First-principles data

When Mg2ScN2H (P-3m1) is calculated with r2SCAN, the net magnetic moment μ is 0.00 Bohr magnetons per atom.
We ran G0W0 from r2SCAN, before the exciton on Mg$_3$Si$_4$B$_6$F$_{40}$ (P-3, no. 147) and found that its calculated G₀W₀ quasiparticle gap (excitonic effects neglected) is 13.94 eV.
We ran r2SCAN on Ir$_2$LiB (P4/mmm, no. 123) and found that its net magnetic moment μ is 0.00 Bohr magnetons per atom.
We ran r2SCAN+rVV10 on Hg4PoTe3 (P3121) and found that its crystallographic density D$_x$ is 9.21 g/cm^3, its energy relative to competing phases is 9 meV per atom and its cohesive energy E$_c$ is 1.74 eV atom⁻¹.
When α-MoO3 (Pnma) (no spin) is calculated with r2SCAN, the E$_f$ is -2.04 eV atom⁻¹. As measured, MoO3 (Pnma) has a formation enthalpy of -180 kcal/mol.
We ran r2SCAN on CuPtFeCrW$_4$ (P4/nmm, no. 129) and found that its volume per atom is 14.7 Å3/atom.
We ran r2SCAN on SnCuW$_2$ (P3, no. 143) and found that its crystallographic density D$_x$ is 11.91 g/cm^3, its energy relative to competing phases is 69 meV per atom, its cohesive energy E$_c$ is 5.70 eV atom⁻¹ and its D(E$_F$) is 0.30 per eV per atom.
When Mo$_2$Si$_2$O$_7$ (Fdd2, no. 43) is calculated with r2SCAN+U, the net magnetic moment μ is 0.00 Bohr magnetons per atom.
When SrSn2 (R-3m) is calculated with r2SCAN+rVV10, the shear modulus is 28 GPa and the Young's modulus is 69 GPa.
When SnP$_2$S$_6$ (R3, no. 146) is calculated with G0W0 from r2SCAN, the calculated direct–fundamental quasiparticle gap difference (G₀W₀, electron–hole interaction neglected) is 0.29 eV.
We ran r2SCAN+rVV10 on ZrInCuTe$_4$ (Cmcm, no. 63) and found that its crystallographic density D$_x$ is 6.10 g/cm^3, its energy relative to competing phases is 126 meV per atom, its cohesive energy E$_c$ is 3.77 eV atom⁻¹ and its D(E$_F$) is 0.20 per eV per atom.
We ran r2SCAN on Ti2V4CoGa3 (R3m) and found that its E$_f$ is -0.27 eV atom⁻¹.